Calculated properties

[r2SCAN+rVV10] bare Ge(100) p(2×2) surface with tilted dimers, surface Ge atom (bonded to 3 Ge, and to P of the adsorbate; 0.7 Å below the adsorbate-free surface's top heavy atom) beside intact adsorbed PH3, surface coverage 0.78 nm⁻²: smallest bonded Ge–Ge distance = 2.47 angstrom, upper end of the Ge–Ge bond-length range = 2.59 angstrom, length of the Ge-P bond to the adsorbed species = 2.39 angstrom